First-principles data

With rev-vdW-DF2, we obtain for Ta((CH3)3CN)(HN(CH3)2)(NH2) adsorbed on N-terminated ε-TaN(10-11) a d_min(Ta–N), adsorbate Ta to surface N of 2.15 Å, a shortest adsorbate-surface Ta-Ta bond length of 2.75 Å, a d_min(N–Ta), adsorbate N to surface Ta of 2.07 Å, a max. C-C bond length (adsorbate) of 1.54 Å, a longest Ta-N bond length in the adsorbate of 2.23 Å and a longest C-N bond length in the adsorbate of 1.49 Å.